First-principles data

hexagonal CsV3Bi4Sb (cesium vanadium bismuth antimonide) (P6/mmm); r²SCAN; formation energy -0.24 eV/atom
monoclinic Mn3W2Cl12 (manganese tungsten chloride) (C2/m); r2SCAN+U+rVV10; formation energy -1.34 eV/atom